First-principles data

Crystal & Symmetry & System & Functional & Result \\
\hline
Sn3Zn4SiAs8 & C2, no. 5 & - & DFT (PBEsol) & volume 24.1 Å^3/atom \\
ZrTi6Sn4 & R-3m & +2% biaxial strain in the (0001) plane & PET-MAD-S 1.6 (machine-learned potential) & strain energy per atom 10.53 meV per atom; mean in-plane stress (negative in compression) 4.181 GPa \\